Calculated properties

Compound & Symmetry & Case & Functional & Remark & Result \\
\hline
Pd in place of one Mo atom 4.6 Å below the Si-terminated hexagonal MoSi2(10-11) surface & - & - & r²SCAN+rVV10 on rescaled rev-vdW-DF2 geometries & the same calculation in rev-vdW-DF2 missed its lab check on pure metals & E_sub (Pd replacing Mo, solid Pd and Mo as references) 1.54 eV \\
aqueous-phase hydrolysis of the Si-O linkage by H3O⁺ in the SiH2(GeH3)-OH cluster representing SiGe & - & 3 further explicit waters, etchant at 1 mol/L, associative path & LC-ωPBE-D3(BJ)/SMD//B3LYP-D4 & this method missed its lab check; probably too high, as the hydronium must stay beside the bond & Gibbs energy of activation at 25 °C taken as the largest increase from the reactants or any preceding minimum 50.1 kJ mol⁻¹; log10(k_Eyring/s⁻¹) per bond at 25 °C with 1 mol/L etchant 4.0 \\
cubic BAs & F-43m & interstitial H, charge 0, C3v symmetry, local vibrational mode: the 2nd highest of 4, 2-fold degenerate & HSE06 at r²SCAN's lattice & may lie within the host's longitudinal optical band & ω_harm (64-site cell, 1 k-point) 748 cm-1 \\
Ni(111) with 4.8×10¹⁴ Cl/cm² on its terrace & - & etch step *NiCl + *Cl → NiCl2(g) (the Ni is an adatom, and takes Cl from the terrace), 0.83 nm² cell & r²SCAN+rVV10 & another form of the site takes a further ligand with no barrier; the open-shell product is less sure & zero-point contribution to ΔE_rxn to the separated products -0.03 eV \\
sphalerite ZnTe & - & point defect Pt_i & DD-RSH-CAM & a lower state may be missing; a charge may not be stable; a further charge may be stable; this method missed its lab check & most positive stable charge state 2 e; q_min (lowest stable charge state) -2 e \\
Zn interstitial near the amorphous HfO2/amorphous InGaZn4O7 interface & - & 3.9 Å into the amorphous InGaZn4O7 from interface 2, bonded to 4 O at charge +2, Fermi level at the VBM of amorphous InGaZn4O7, against hcp Zn & HISS & one site in one model; the defect moves or rebonds away from this site; a hybrid's energy for a metal is a doubtful reference; not checked against measurements & E_form(q = +2) -6.52 eV \\
diamond cubic Si & Fd-3m & Au on Si's site next to Se on Si's site, net spin 2 μB at charge +1 and 1 μB at charge 0 & r2SCAN meta-GGA & the spin is unsure & ΔQ (+1/0) 2.39 amu^½ Å; largest shift in atomic position between the relaxed +1 and 0 charge states 0.13 Å \\
SnF4 bulk & I4/mmm & etch reaction SnF4(s) + 4 CH3COOH(g) → Sn(CH3COO)4(g) + 4 HF(g) & rev-vdW-DF2//r²SCAN+rVV10 & only r2SCAN+rVV10 has a lab check's verdict & total reaction energy per atom removed 0.94 eV \\
bare (10-10) face of AlN & - & C atom (bonded to H, 2 C and N; one of 2 alike) of intact adsorbed SiH3(NiPr2), coverage 1.08 per nm² & r²SCAN+rVV10 & at best metastable, as a reacted form is lower & C–H bond length 1.09 Å; carbon–carbon bond length 1.52 Å; C–N bond length 1.53 Å; Δz above the uppermost heavy atom of the adsorbate-free surface 2.9 Å \\
fully dehydroxylated α-quartz SiO2(0001) surface terminated by siloxane bridges & - & reaction ZrCl4 → ZrCl3* + Cl* (dissociative adsorption), 1.44 nm² cell & transition-state theory on rev-vdW-DF2//r²SCAN+rVV10 & r2SCAN+rVV10 missed its lab check on barriers; may be largely strain & log10(r/s⁻¹) per free site from the gas at 1 Torr and 100 °C -45.0; log10(r/s⁻¹) per free site from the gas at 1 Torr and 200 °C -35.4; log10(r/s⁻¹) per free site from the gas at 1 Torr and 300 °C -29.1; log10(r/s⁻¹) per free site from the gas at 1 Torr and 400 °C -24.6; common logarithm of the rate coefficient in s⁻¹ for reaction from the adsorbed state at T = 100 °C -37.9; common logarithm of the rate coefficient in s⁻¹ for reaction from the adsorbed state at T = 200 °C -27.4 \\
Rh atom inserted into amorphous SiBCN containing 8% H & - & charge 0, mean over cells & PBEsol on r²SCAN geometries & not checked against measurements; the glass is a bond-switching model; the guest binds to a flaw of the glass in some cells; charge or spin leaves the guest in some cells; may be too low, as a lower state was found & Em for migration 10 Å away from the lowest-energy site 3.13 eV \\
SiH3CH3* → SiH2CH3* + H* step on PtSi(011) with Si termination, axes b < a < c, and 17.7 Pt per nm² preadsorbed & - & 1.58 nm² cell & r²SCAN+rVV10//rev-vdW-DF2 & the same calculation in rev-vdW-DF2 missed its lab check on clean surfaces' barriers; an adsorbed state may be short-lived; it may split as it lands; no saddle was found on the path & maximum energy along the proposed reaction path, relative to the adsorbed reactant 0.01 eV \\
splitting of surface-bound CH3I into surface-bound CH3 and one iodine adatom on the nickel/silicon-terminated (010) face of NiSi (b the shortest axis, c the longest) & - & - & RPBE//rev-vdW-DF2 & not checked against measurements & reaction energy E_rxn, non-interacting separate adsorbates -1.62 eV \\
perovskite-phase BaTiO3 with In occupying 1 of the Ti sites and F occupying 1 of the O sites in 8 formula units & - & lowest arrangement found, stress-free, space group P1, pseudocubic axes a ≤ b ≤ c, single domain at 0 K and fixed strain & DFT-LDA & the same calculation in r2SCAN+rVV10 missed its lab check; seems to include a switch that may be irreversible; the cell is polar, so this may be a frozen ferroelectric's response & ΔD/(ε0 ΔE) along a between E = ±1 MV/cm 200; ΔPa at E = 1 MV/cm (stiffer polarity) 4.80 μC/cm²; volumetric energy density on charging to 1 MV cm⁻¹ in the dielectrically stiffer sense along a 2.17 J/cm³; field-induced polarization along a at 1 MV/cm (softer sense) 30.52 μC/cm²; energy storage density (ESD) at 1 MV/cm in the softer of the ±a directions 3.61 J/cm³ \\
Si-Si bond scission of the C-doped Si model cluster SiF3-SiH2CH3 by OH⁻ in water & - & 3 further explicit waters, etchant at 1 mol/L, associative path & r²SCAN-D4/SMD//B3LYP-D4 & this method missed its lab check; the change with temperature is unreliable & log10(k_Eyring/s⁻¹) per bond at 80 °C with 1 mol/L etchant -0.4 \\
gas-phase dissociation TeCl(OSiMe3) → TeCl + OSiMe3 & - & - & CCSD(T)//ωB97X-D3(BJ) & not checked against measurements & bond cleavage energy at 0 K 2.95 eV \\